{"compound": "AgScP2S6", "space_group": "P-31c, trigonal", "system": "n-type conduction", "method": "r2SCAN+SOC", "Seebeck coefficient at 300 K (doping 1e+18 per cm³) [μV/K]": -739, "Seebeck coefficient at 300 K (doping 1e+19 per cm³) [μV/K]": -541, "Seebeck coefficient at 300 K (doping 1e+20 per cm³) [μV/K]": -342, "Seebeck coefficient at 300 K (doping 1e+21 per cm³) [μV/K]": -141}
{"compound": "Sr2Sb", "space_group": "I4/mmm, tetragonal", "system": "n-type conduction", "method": "r2SCAN+SOC", "remark": "The undoped crystal's own electrons and holes change the coefficient by 10 μV/K or more up to 10²⁰ per cm³ at 300 K, up to 10²¹ at 600 K and up to 10²¹ at 900 K, and the second set's often at heavier doping and lower temperature too. Those values, of which some even have their sign reversed, hang on the overlap, and on giving electrons and holes the same relaxation time. r2SCAN can close a real gap. HSE06 gives these bands no gap", "Seebeck coefficient at 300 K (doping 1e+18 per cm³) [μV/K]": 3, "Seebeck coefficient at 300 K (doping 1e+19 per cm³) [μV/K]": 2, "Seebeck coefficient at 300 K (doping 1e+20 per cm³) [μV/K]": -12, "Seebeck coefficient at 300 K (doping 1e+21 per cm³) [μV/K]": -10}
{"compound": "RhV3O9", "space_group": "C2/c", "system": "electrons", "method": "HSE06+SOC", "Seebeck coefficient at 300 K (doping 1e+18 per cm³) [μV/K]": -524, "Seebeck coefficient at 300 K (doping 1e+19 per cm³) [μV/K]": -329, "Seebeck coefficient at 300 K (doping 1e+20 per cm³) [μV/K]": -155, "Seebeck coefficient at 300 K (doping 1e+21 per cm³) [μV/K]": -71}
{"compound": "BiInSe3", "space_group": "Cmc2_1, orthorhombic", "system": "n-type conduction", "method": "HSE06+SOC", "Seebeck coefficient at 300 K (doping 1e+18 per cm³) [μV/K]": -326, "Seebeck coefficient at 300 K (doping 1e+19 per cm³) [μV/K]": -150, "Seebeck coefficient at 300 K (doping 1e+20 per cm³) [μV/K]": -69, "Seebeck coefficient at 300 K (doping 1e+21 per cm³) [μV/K]": -35}
{"compound": "La6Al2SiS14", "space_group": "P3", "system": "electrons", "method": "r2SCAN+SOC", "Seebeck coefficient at 300 K (doping 1e+18 per cm³) [μV/K]": -544, "Seebeck coefficient at 300 K (doping 1e+19 per cm³) [μV/K]": -347, "Seebeck coefficient at 300 K (doping 1e+20 per cm³) [μV/K]": -162, "Seebeck coefficient at 300 K (doping 1e+21 per cm³) [μV/K]": -22}
{"compound": "CuGa2AsTe2", "space_group": "I-4m2, tetragonal", "system": "n-type conduction", "method": "HSE06+SOC", "Seebeck coefficient at 300 K (doping 1e+18 per cm³) [μV/K]": -200, "Seebeck coefficient at 300 K (doping 1e+19 per cm³) [μV/K]": -136, "Seebeck coefficient at 300 K (doping 1e+20 per cm³) [μV/K]": -90}
{"compound": "SrHfO3", "space_group": "Pnma", "system": "holes", "method": "r2SCAN+SOC", "Seebeck coefficient at 300 K (doping 1e+18 per cm³) [μV/K]": 757, "Seebeck coefficient at 300 K (doping 1e+19 per cm³) [μV/K]": 559, "Seebeck coefficient at 300 K (doping 1e+20 per cm³) [μV/K]": 369, "Seebeck coefficient at 300 K (doping 1e+21 per cm³) [μV/K]": 198}
{"compound": "ordered In0.2Al0.8Sb", "space_group": "Imm2, orthorhombic", "system": "p-type conduction", "method": "r2SCAN+SOC", "Seebeck coefficient at 300 K (doping 1e+18 per cm³) [μV/K]": 394, "Seebeck coefficient at 300 K (doping 1e+19 per cm³) [μV/K]": 218, "Seebeck coefficient at 300 K (doping 1e+20 per cm³) [μV/K]": 93, "Seebeck coefficient at 300 K (doping 1e+21 per cm³) [μV/K]": 23}